First-principles data

crystal	symmetry	theory	result
tetragonal MgAg₂SiS₄	I4̄2m, tetragonal	SCAN+rVV10	hole effective mass (harmonic mean over directions) 1.129 m_0
Li5Cd4	P-3m1	AM05	DOS within ~0.2 eV of EF 0.372 states/eV per atom